First-principles data

Crystal; Symmetry; Case; Functional; Remark; Result
CaMgS2; R-3m; -; DFT (r2SCAN); -; E_form -2.04 eV/atom
NaInTe2; I4/mcm; -; HSE06+D3; -; calculated band-gap energy 1.29 eV
(111)-oriented Mn2Fe21B6 surface; Fm-3m; -; DFT (r2SCAN); -; adsorption energy of intact H2 (r²SCAN) -0.34 eV
Zr8Al32C32O; P3m1; no spin; DFT (r2SCAN); -; mean atomic volume 11.8 Å³/atom
Cd2TeSe; I-42d; -; hybrid DFT (HSE06); -; "calculated direct band gap 1.42 eV; calculated E_g (with SOC) 1.21 eV"
Nd2Fe12P7; P-6; -; DFT (r2SCAN); -; E_form -0.51 eV/atom
(110)-oriented Tb2Ti2O7 surface; Fd-3m; -; band alignment in G0W0 (on r2SCAN's bands); 4f levels left out; "E_vac − E_VBM (G0W0, lowest-energy surface) 7.21 eV; E_vac − E_CBM (G_0W_0) 2.39 eV"
Ag2SbSe3; Pnma; -; r2SCAN+rVV10; -; mean atomic volume 22.5 Å³/atom
PON; I212121; (011) surface, atoms: as cut; G0W0 from r2SCAN, with the vacuum from r2SCAN; -; "IP (G0W0) 9.55 eV; E_vac − E_CBM (G_0W_0) 1.49 eV"
CaGaN; P4/nmm; (110) surface; DFT (r2SCAN); -; surface energy 0.63 J/m²
CaHgO2; R-3m; -; G0W0 from r2SCAN; -; calculated G0W0 band gap 4.44 eV
Y2Zr2N3; R-3m; -; DFT (r2SCAN); -; mean atomic volume 15.3 Å³/atom
Sc11Ga20VO48; F222; -; DFT (r2SCAN); -; E_form -2.65 eV/atom
Ba3TiS5; I4/mcm; -; DFT (r2SCAN); -; net spin moment 0.00 μB/atom
calcite-type ScBO3; -; -; r2SCAN+U; -; E_form -3.36 eV/atom
Cd(SH)Br; P63mc; -; r2SCAN+rVV10; -; bulk modulus B_0 26 GPa
Sc2Mn3Ir; C2/m; -; DFT (r2SCAN); -; "elongation of the Wulff shape 1.09; flatness of the crystal's equilibrium form 1.01; average surface energy of the equilibrium crystal shape 1.81 J/m²; E_form (5 nm NP) -0.243 eV/atom; sphericity of the equilibrium crystal shape 0.96"
Fe2Co2Al7; C2/m; -; a learned potential, on slabs that it relaxed and DFT didn't; -; "area-weighted surface energy of the Wulff shape (MLIP-relaxed slabs, no DFT relaxation) 2.02 J/m²; area fraction of the dominant facet family in the Wulff shape (MLIP-relaxed slabs, no DFT relaxation) 15 %; equilibrium morphology flatness from MLFF-optimised slabs without DFT re-optimisation 1.028; elongation of the Wulff construction from slabs optimized with a machine learning interatomic potential but not with DFT 1.12; Wulff shape sphericity (MLIP-relaxed slabs, no DFT relaxation) 0.97"
(101)-oriented Sr2Ti2O5 surface; P4/mmm; -; DFT (r2SCAN); -; vacuum work function 2.54 eV
La3Pt4Zn4; Immm; -; r2SCAN+rVV10; -; "rigidity modulus 27 GPa; E-modulus 74 GPa"
Cr8Hf7SnF48; I4/mmm; -; r2SCAN+U; -; E_form -3.44 eV/atom
NbRh; P2/m; -; DFT (r2SCAN); -; "density ρ 10.37 g/cm^3; energy relative to competing phases 18 meV atom⁻¹; E_coh per atom 6.35 eV/atom; Fermi-level density of states 0.97 per eV per atom"
(110)-oriented TmAlSi surface; Cmcm; -; DFT (r2SCAN); -; surface energy 1.41 J/m²
(10-1)-oriented La4GeAsTe2 surface; P2/m; -; r2SCAN+rVV10; -; surface energy 0.72 J/m²
(10-11)-oriented SmInS3 surface; R3c; -; r2SCAN+rVV10; -; surface energy 0.76 J/m²
(100)-oriented Ga5Ge surface; Cmmm; -; DFT (r2SCAN); -; vacuum work function 4.21 eV
NbTeS; R3m; -; r2SCAN+rVV10; -; "sliding energy barrier 2.77 meV/Å^2; interlayer sliding barrier (at the harder gap if there are two) 2.77 meV/Å^2"
Ag16PdSn7Se16S8; P1; -; r2SCAN+rVV10; -; "rigidity modulus 10 GPa; E-modulus 28 GPa"
Nb3SeS3; P21/m; -; r2SCAN+rVV10; -; "density ρ 5.47 g/cm^3; energy relative to competing phases -3 meV atom⁻¹; E_coh per atom 5.86 eV/atom; Fermi-level density of states 0.42 per eV per atom"
Ti3O5; Cmcm; (110) surface; DFT (r2SCAN); -; surface energy 0.87 J/m²
DyAlO3; Pnma; -; G0W0 from r2SCAN; 4f levels left out; calculated G0W0 band gap 8.56 eV
(001)-oriented Zn15NbO16 surface; Cm; -; DFT (r2SCAN); -; surface energy 0.81 J/m²